Cd₄ZnTe₅ (010) (Cm), 9.0 Å thick layer
functional: N12
remark: doubtful: it includes the strain energy of another functional's geometry
surface energy γ: 0.17 J m-2

SrCu₄Sn₂ (101) (I4/mcm), 8.4 Å thick layer
functional: PBEsol
surface energy γ: 1.04 J m-2

CdZn₃S₄ (112̄0) (R3m), 7.7 Å thick layer
functional: PET-OMAD-S+D3(BJ) (machine-learned potential)
surface energy γ: 0.67 J m-2

WFePt₂ (110) (P4/mmm), 3.8 Å thick layer
functional: HSEsol
remark: doubtful: it includes the strain energy of another functional's geometry
surface energy γ: 2.72 J m-2

Rh8Al (I4/mmm), (110) surface, 22.7 Å film
functional: r2SCAN+D3(BJ)
remark: doubtful: it includes the strain energy of another functional's geometry
surface energy γ: 2.87 J m-2

Pd₈GaGe₂ (001) (Immm), 11.6 Å thick layer
functional: HSE06
remark: doubtful: it includes the strain energy of another functional's geometry
surface energy γ: 1.36 J m-2

TlSe-type InGaTe2 (I4/mcm), (100) surface, 12.4 Å film
functional: PET-OMat-S (machine-learned potential)
surface energy γ: 0.11 J m-2

AuAg₃ (010) (C2/m), 7.2 Å thick layer
functional: r2SCAN+D3(BJ)
surface energy γ: 1.46 J m-2

HfPdSi₂ (010) (Pmc2₁), 20.9 Å thick layer
functional: HSE06
remark: doubtful: it includes the strain energy of another functional's geometry
surface energy γ: 2.56 J m-2

Co₅Ni₂ (001) (C2/m), 10.8 Å thick layer
functional: AM05
remark: doubtful: it includes the strain energy of another functional's geometry
surface energy γ: 3.29 J m-2

Pd₈AuIn₂ (001) (C2/m), 6.0 Å thick layer
functional: HSE06
remark: doubtful: it includes the strain energy of another functional's geometry
surface energy γ: 1.39 J m-2

HfPd3Al2 (P-3m1), (10-10) surface, 3.8 Å film
functional: r2SCAN
surface energy γ: 1.80 J m-2